Simulation summary

Crystal & System & Functional & Remark & Excess stress per surface in the direction of the 5.04 Å cell edge (positive values tensile) [N/m] & Excess stress per surface transverse to the 5.04 Å cell edge (positive values tensile) [N/m] & Magnitude of the shear component of the excess stress per face along the 5.04 Å axis [N/m] \\
\hline
free-standing (001) slab of polar orthorhombic (Pca21) Hf₀.₅Zr₀.₅O₂ with 6 cation layers & polar axis ∥ c, alternating Hf/Zr planes, 1 HF added per face per 26 Å², +/− faces from as-cut P & r²SCAN+rVV10 & not checked against measurements; the film left that phase as it relaxed, and what it became depends on the search & -8.18 & -4.39 & 0.01 \\